Simulation summary

## the reaction CH3CH2CH2* → CH3CH2CH* + H* on Ru(0001)
r2SCAN+rVV10//rev-vdW-DF2 results
remark: not checked against measurements
reaction energy relative to isolated adsorbed species, without coadsorbate interactions: -0.50 eV

## bare Mo(110), reaction AlEt3 → C6H14Al* + H* (by C-H scission; AlEt3 = triethylaluminium) at a full inhibitor layer of aniline (bound by aniline → C6H6N* + ½ H2; 2.6 per nm²), 1.54 nm² cell
r2SCAN+rVV10 results
remark: not checked against measurements; other bonds change too
reaction energy with the products still adsorbed, referenced to the separated reactants: 0.26 eV